Calculated properties

## Mg<sub>3</sub>IrAg<sub>2</sub>In<sub>3</sub> [P-62m, No. 189], Ir-193 Moessbauer spectrometry
r2SCAN meta-GGA results
nuclear quadrupole splitting of Ir: 0.48 mm/s
EFG V<sub>zz</sub> (Ir): 3.09 ×10²¹ V/m²
asymmetry parameter of the electric field gradient at Ir: 0.00

## Cs<sub>2</sub>RbZnF<sub>6</sub> [Fm-3m, No. 225]
HSE06 hybrid DFT results
maximum absolute local magnetic moment on Zn (atomic-sphere integration): 0.30 Bohr magnetons
maximum absolute local magnetic moment on F (atomic-sphere integration): 0.12 Bohr magnetons

## Cu<sub>2</sub>Ge<sub>2</sub>AsP<sub>3</sub> [C2, No. 5]
r2SCAN meta-GGA results
RMS atomic displacement (Cu, a axis, 298 K): 0.098 Å
RMS atomic displacement (Cu, b axis, 298 K): 0.102 Å
Cu c-axis RMS displacement at 298 K: 0.095 Å
RMS atomic displacement (Ge, a axis, 298 K): 0.095 Å
RMS atomic displacement (Ge, b axis, 298 K): 0.093 Å
Ge c-axis RMS displacement at 298 K: 0.093 Å

## C<sub>2</sub>H<sub>12</sub>Br<sub>4</sub>HgN<sub>6</sub> [C2/c, No. 15]
r²SCAN+rVV10 results
EFG V<sub>zz</sub> (Hg): -16.7 ×10²¹ V/m²
asymmetry parameter of the electric field gradient at Hg: 0.36
magnitude of C<sub>Q</sub>(Hg): 156 MHz
maximum mercury nuclear quadrupole resonance (NQR) frequency: 79.6 MHz
EFG V<sub>zz</sub> (C): 3.03 ×10²¹ V/m²

## spinel zinc indate, point defect Al<sub>Zn</sub>, under the most favorable growth conditions for the defect
r²SCAN with HSE06 band edges results
remark: further charges may be stable
E<sub>form</sub> at the VBM (q = 0): 0.64 eV

## HgCrCl<sub>3</sub> [R-3, No. 148]
r²SCAN+U+rVV10 results
EFG V<sub>zz</sub> (Hg): 4.25 ×10²¹ V/m²
asymmetry parameter of the electric field gradient at Hg: 0.00
magnitude of C<sub>Q</sub>(Hg): 39.8 MHz
maximum mercury nuclear quadrupole resonance (NQR) frequency: 19.9 MHz

## Ba<sub>2</sub>Ni<sub>2</sub>Au [Immm, No. 71], Au-197 Moessbauer spectrometry
r2SCAN meta-GGA results
nuclear quadrupole splitting of Au: -4.07 mm/s
EFG V<sub>zz</sub> (Au): -35.6 ×10²¹ V/m²
asymmetry parameter of the electric field gradient at Au: 0.69

## BaGaSnH [P3m1, No. 156], point defect V<sub>Ba</sub>
DD-RSH-CAM results
remark: further charges may be stable
charge-state transition level (2-/0) referenced to the VBM: 0.11 eV
charge-state transition level (2-/0) under the CBM: 0.70 eV

## NaHgPO<sub>4</sub> [Cmcm, No. 63]
r2SCAN meta-GGA results
magnitude of C<sub>Q</sub>(Hg): 417 MHz
maximum mercury nuclear quadrupole resonance (NQR) frequency: 215 MHz

## NiAu<sub>4</sub>Zn<sub>2</sub> [I4/mmm, No. 139], Au-197 Moessbauer spectrometry
r2SCAN meta-GGA results
nuclear quadrupole splitting of Au: -2.55 mm/s
EFG V<sub>zz</sub> (Au): -21.2 ×10²¹ V/m²
asymmetry parameter of the electric field gradient at Au: 0.92

## NiPdI4 [C2/m]
r²SCAN+U+rVV10 results
electron band mass: 0.50 m_e

## SrMgPd [Pnma, No. 62], point defect V<sub>Sr</sub>[0], in the strontium-rich limit
r2SCAN meta-GGA results
remark: ends as Mg on Sr's site beside a vacancy of Mg
change in net magnetic moment: 0.0 Bohr magnetons

## 21H-silicon carbide [P3m1, No. 156], electron transport
r²SCAN+SOC results
maximum PF/τ at 300 K with a Seebeck coefficient of at least 100 μV/K in magnitude: 3.7 ×10¹⁰ W/(m K² s)
maximum PF/τ at 600 K with a Seebeck coefficient of at least 100 μV/K in magnitude: 7.3 ×10¹⁰ W/(m K² s)
maximum PF/τ at 900 K with a Seebeck coefficient of at least 100 μV/K in magnitude: 31 ×10¹⁰ W/(m K² s)

## MgZrNi10 [Pmmm]
r²SCAN+SOC results
zirconium orbital moment m<sub>orb</sub> for S ∥ c: -0.007 Bohr magnetons

## Sc<sub>5</sub>InSi<sub>2</sub> [I4/mcm, No. 140]
r2SCAN meta-GGA results
paramagnetic Curie–Weiss temperature: 19 K

## PtCu<sub>2</sub>Au<sub>2</sub> [Cmmm, No. 65], Au-197 Moessbauer spectrometry
r2SCAN meta-GGA results
nuclear quadrupole splitting of Au: -0.49 mm/s
EFG V<sub>zz</sub> (Au): -4.28 ×10²¹ V/m²
asymmetry parameter of the electric field gradient at Au: 0.68

## Ba<sub>2</sub>ZnV<sub>2</sub>O<sub>8</sub> [P2<sub>1</sub>/c, No. 14], structure relaxed at the r²SCAN level
G0W0@HSE06 results
computed lowest direct bandgap: 6.10 eV

## Zn<sub>2</sub>TiO<sub>4</sub> (zinc orthotitanate) [P4<sub>3</sub>22, No. 95], point defect Zn<sub>i</sub>, under the most favorable growth conditions for the defect
r²SCAN with HSE06 band edges results
remark: further charges may be stable
E<sub>form</sub> at the VBM (q = +1): -0.27 eV

## BaAu<sub>2</sub>ZnGa [I-4m2, No. 119], Au-197 Moessbauer spectrometry
r2SCAN meta-GGA results
nuclear quadrupole splitting of Au: 1.11 mm/s
EFG V<sub>zz</sub> (Au): 10.4 ×10²¹ V/m²
asymmetry parameter of the electric field gradient at Au: 0.17

## LaYRu<sub>4</sub> [R3m, No. 160]
r²SCAN+SOC results
yttrium orbital moment m<sub>orb</sub> for S ∥ c: -0.002 Bohr magnetons
Y orbital moment for magnetization along the a axis: 0.001 Bohr magnetons

## SrMo<sub>3</sub>O<sub>6</sub>(PO<sub>4</sub>)<sub>2</sub> [P2<sub>1</sub>/m, No. 11], for T = 300 K
r²SCAN+U results
median heat-carrier speed in the most thermally conductive direction: 2.0 km s⁻¹
κ-weighted median phonon lifetime for transport along the most conductive direction: 4.0 ps

## Sc<sub>4</sub>MnZn [P-1, No. 2]
r2SCAN meta-GGA results
magnitude of C<sub>Q</sub>(Zn): 5.24 MHz
maximum zinc nuclear quadrupole resonance (NQR) frequency: 1.49 MHz

## Ga<sub>2</sub>SbAs [I-42d, No. 122], point defect As<sub>i</sub>
HSE06 hybrid DFT results
charge-state transition level (-/+) referenced to the VBM: 0.63 eV
charge-state transition level (-/+) under the CBM: 0.43 eV

## rhombohedral lanthanum aluminate [R-3c, No. 167], N<sub>O</sub>-N<sub>O</sub> complex
HSE06 hybrid DFT results
charge-state transition level (3+/4+) referenced to the VBM: 1.10 eV
charge-state transition level (3+/4+) under the CBM: 4.36 eV
charge-state transition level (2+/3+) referenced to the VBM: 1.74 eV
charge-state transition level (2+/3+) under the CBM: 3.72 eV
charge-state transition level (+/2+) referenced to the VBM: 2.29 eV
charge-state transition level (+/2+) under the CBM: 3.17 eV

## ZnMnSe<sub>2</sub> [P3m1, No. 156]
r2SCAN meta-GGA results
one-dimensional rms displacement of Zn atoms at 298 K: 0.120 Å
one-dimensional rms displacement of Mn atoms at 298 K: 0.124 Å
one-dimensional rms displacement of Se atoms at 298 K: 0.109 Å

## MgAu<sub>2</sub>Zn<sub>2</sub>Ga<sub>2</sub> [C2/m, No. 12]
r2SCAN meta-GGA results
magnitude of C<sub>Q</sub>(Au): 127 MHz
maximum gold nuclear quadrupole resonance (NQR) frequency: 63.5 MHz

## nickel-hafnium-phosphorus metallic glass (45 at.% Ni, 31 at.% Hf and 24 at.% P)
r2SCAN meta-GGA results
remark: a learned potential made the glass; the density missed its lab check
E-modulus: 137.870 GPa
mean coordination by solid-angle shells: 11.103
mean bond length by solid-angle shells: 2.665 Å

## Rb5Ce2F12 [C2/m]
r²SCAN+U results
cerium 4f occupation number per atom: 0.9

## CoIr [P-6m2]
r²SCAN+SOC results
iridium orbital moment m<sub>orb</sub> for S ∥ c: 0.011 Bohr magnetons
Co orbital moment for magnetization along the a axis: 0.104 Bohr magnetons
Ir orbital moment for magnetization along the a axis: 0.080 Bohr magnetons

## SnGeO<sub>4</sub> [Cmmm, No. 65], point defect Al<sub>Sn</sub>, under the most favorable growth conditions for the defect
r²SCAN with HSE06 band edges results
remark: further charges may be stable
formation energy with the Fermi level at midgap: 0.98 eV

## Tl3OsCl7 [Cm]
r²SCAN+rVV10 results
EFG V<sub>zz</sub> (Os): 35.6 ×10²¹ V/m²
asymmetry parameter of the electric field gradient at Os: 0.07
magnitude of C<sub>Q</sub>(Os): 741 MHz
maximum osmium nuclear quadrupole resonance (NQR) frequency: 371 MHz

## Fe<sub>3</sub>Ni<sub>2</sub>Ir [Cmmm, No. 65]
r2SCAN meta-GGA results
EFG V<sub>zz</sub> (Ir): 6.40 ×10²¹ V/m²
asymmetry parameter of the electric field gradient at Ir: 0.24
magnitude of C<sub>Q</sub>(Ir): 126 MHz
maximum iridium nuclear quadrupole resonance (NQR) frequency: 63.8 MHz